Calculated properties

Q: What does PBE+D3(BJ) give for InGaSe$_{2}$ (P$\bar{6}$m2, No. 187)?
A: The lowest optical phonon at the zone centre (negative if imaginary) is 11.50 cm⁻¹.

Task: estimate the DFT (PBE) result for Al$_{2}$CS (R3m, No. 160) (under biaxial strain of -2.4% in the (0001) plane).
Answer: lowest optical phonon at the zone centre (negative if imaginary) 142.6 cm⁻¹ and mean electronic relative permittivity 7.004

Q: What does DFT (PBE) give for Cd$_{4}$SeTe$_{3}$ (P3m1, No. 156)?
A: The lowest optical phonon at the zone centre (negative if imaginary) is 19.71 cm⁻¹.

Task: estimate the PBE+D3(BJ) result for TiSnS$_{3}$Se (P3m1, No. 156) (under biaxial strain of +0.8% in the (0001) plane).
Answer: lowest optical phonon at the zone centre (negative if imaginary) 31.40 cm⁻¹